Computed values

Q: What does PBEsol on HSE06 geometries give for Co at a substitutional site (CoSi) in elemental silicon (charge -2, spin 3/2, about Td symmetry, nucleus: Si with 1 Co at 2.31 Å and 3 Si at 2.34 to 2.35 Å, 2.31 Å from the atom with the most spin, mean of 4 alike) (remark: sensitive to the k-mesh; rough, as it's sensitive to the k-mesh; the isotropic part lacks core polarization)?
A: The ²⁹Si a_iso is -5.71 MHz and the ²⁹Si anisotropic HFCC A_aniso (A∥ = A_iso + 2A_aniso) is -3.67 MHz.

Q: What does DD-PBE0 on HSE06 geometries give for Al on Si's site next to interstitial C in 4H-SiC (space group P63mc) (4H polytype, charge 0, spin 1/2, on the quasi-cubic site of Si, about Cs symmetry, nucleus: Si with 4 C at 1.85 to 1.90 Å, 4.54 Å from the atom with the most spin, mean of 2 alike) (remark: rough, as it's sensitive to the k-mesh; the isotropic part lacks core polarization)?
A: The ²⁹Si a_iso is -13.1 MHz and the ²⁹Si anisotropic HFCC A_aniso (A∥ = A_iso + 2A_aniso) is -0.92 MHz.